{"compound": "ZrTi3Se8", "space_group": "P-3m1", "method": "PET-MAD-S 1.6 (machine-learned potential)", "remark": "doubtful: it includes the strain energy of another functional's geometry", "mixing enthalpy with respect to P-3m1 TiSe2 and P-3m1 ZrSe2 [meV atom⁻¹]": 20.05}